When rhombohedral barium titanate (space group R3m, No. 160) (+0.8% biaxial strain in the (11-20) plane) is calculated with r²SCAN, the lowest q = 0 optical phonon frequency ν_opt (minus sign if imaginary) is 162.1 1/cm, the ε_∞ (isotropic average) is 5.151 and the zero-frequency electronic refractive index (directional average) is 2.269. In the lab, unstrained BaTiO3 (P4mm) shows an electronic permittivity of 5.76 (square of refractive index). In the lab, unstrained BaTiO3 (phase not stated) shows a refractive index of 2.4 (single crystal, at 589 nm, described as isotropic).
When B6AlP5As2 (space group R3m, No. 160) is calculated with PET-OMat-S (machine-learned potential), the lowest q = 0 optical phonon frequency ν_opt (minus sign if imaginary) is 63.44 1/cm.
When Ta2W3Ti2 (space group R-3m) is calculated with PET-MAD-S 1.6 (machine-learned potential), the lowest q = 0 optical phonon frequency ν_opt (minus sign if imaginary) is 92.53 1/cm.
When BaLa2SnO6 (space group R3, No. 146) is calculated with r²SCAN, the lowest q = 0 optical phonon frequency ν_opt (minus sign if imaginary) is 82.92 1/cm.
We ran GAM on Zr2CoRh (space group P4/mmm, No. 123) and found that its lowest q = 0 optical phonon frequency ν_opt (minus sign if imaginary) is 119.3 1/cm.
We ran r²SCAN on HgN6 (space group C2, No. 5) (on the lattice of ZnN6) and found that its lowest q = 0 optical phonon frequency ν_opt (minus sign if imaginary) is -41.56 1/cm.
When Zr3Sc3Ru2Pd4 (space group I4/mmm, No. 139) is calculated with r²SCAN, the lowest q = 0 optical phonon frequency ν_opt (minus sign if imaginary) is 69.13 1/cm.
When PbSn4Se5 (space group R-3m, No. 166) is calculated with r²SCAN, the lowest q = 0 optical phonon frequency ν_opt (minus sign if imaginary) is -45.52 1/cm.